Computed values

zinc-blende CdSe [F-43m], -1% biaxial strain in the (110) plane by r²SCAN (remark: without LO-TO splitting) -> top optical phonon 167 cm⁻¹ [experiment: unstrained CdSe (zincblende, F-43m): zone-centre TO phonon = 169 cm⁻¹ (300 K)]
W-Cr compound W3Cr [Cmmm] by PBEsol (remark: without LO-TO splitting) -> top optical phonon 295 cm⁻¹